DFT results

Calculations on the reaction Hf(MeCp)2Me(OMe) → C14H19HfO* + H* (by C-H scission; Hf(MeCp)2Me(OMe) = methoxo(methyl)bis(methylcyclopentadienyl)hafnium) at a full inhibitor layer of (dimethylamino)trimethylsilane (bound by SiMe3(NMe2) → SiC5H14N* + ½ H2; 1.9 per nm²) on bare Ru(0001) surface (simulation cell cross-section 1.57 nm²) with r2SCAN+rVV10 (remark: an unconfirmed saddle; the inhibitors move aside, over an unknown barrier) yield a Bader charge of the reacting Ru atom at the transition state of 0.09 e, a Bader charge of the reacting C atom at the transition state of -0.26 e and a Bader charge of the reacting H atom at the transition state of -0.02 e.